Q: What does r2SCAN+rVV10 give for neutral molybdenum on the tellurium site (Mo_Te) (site 3 of 3) in hexagonal ordered MoS0.5Te1.5 (space group P-6m2) (36-atom supercell, referenced to the pure elements)?
A: The defect formation energy is 3.94 eV.

Q: What does PET-OMAD-S (machine-learned potential) give for neutral niobium on the tantalum site (Nb_Ta) (14-fold site) in monoclinic Ta2NbW4 (space group Cm) (28-atom supercell, referenced to the pure elements)?
A: The defect formation energy is 0.03 eV.

Q: What does vdW-DF-cx give for the neutral copper vacancy (V_Cu) (site 1 of 3) in tetragonal Mg4IrCu3 (space group P4/mmm) (32-atom supercell, referenced to the pure elements) (remark: doubtful: it includes the strain energy of another functional's geometry)?
A: The defect formation energy is 0.62 eV.

Task: estimate the GAM result for a neutral Zn vacancy in La2CdZnAs2O2 (space group P-4m2) (32-atom cell, from the pure elements) (remark: doubtful: it includes the strain energy of another functional's geometry).
Answer: defect formation energy 0.70 eV

Q: What does DFT-HSE06 give for a neutral O vacancy (site 1 of 2) in Cd2OS (space group Cm) (32-atom cell, from the pure elements)?
A: The defect formation energy is 2.74 eV.

Q: What does DFT-PBEsol give for the neutral gold vacancy (V_Au) in tetragonal CaAuBi2 (space group P4/nmm) (32-atom supercell, referenced to the pure elements)?
A: The defect formation energy is 0.42 eV.

Q: What does PET-MAD-S 1.6 (machine-learned potential) give for neutral lead on the zirconium site (Pb_Zr) (8-fold site) in hexagonal Zr5Pb3Sb (space group P6_3/mcm) (36-atom supercell, referenced to the pure elements)?
A: The defect formation energy is 1.92 eV.

Q: What does MS1 give for the neutral barium vacancy (V_Ba) in tetragonal BaHAt (space group P4/nmm) (24-atom supercell, referenced to the pure elements)?
A: The defect formation energy is 7.02 eV.

Task: estimate the DFT-PBEsol result for a neutral lithium interstitial defect (Li_i) in trigonal Pm2O3 (space group P-3m1) (30-atom simulation cell, Pm-rich chemical potentials).
Answer: defect formation energy 1.72 eV

Q: What does DFT (LDA) give for neutral arsenic on the indium site (As_In) (site 2 of 3) in trigonal In6N5As (space group P31m) (36-atom supercell, referenced to the pure elements) (remark: doubtful: it includes the strain energy of another functional's geometry)?
A: The defect formation energy is 1.93 eV.

Task: estimate the AM05 result for a neutral Al-on-Cr antisite in CrAl7 (space group Fm-3m) (32-atom cell, Al-rich) (remark: doubtful: it includes the strain energy of another functional's geometry).
Answer: defect formation energy -0.13 eV

Task: estimate the DFT-r2SCAN result for a neutral Au vacancy (8-fold site) in Mg4Au3Cu (space group R-3m) (32-atom cell, from the pure elements).
Answer: defect formation energy 1.02 eV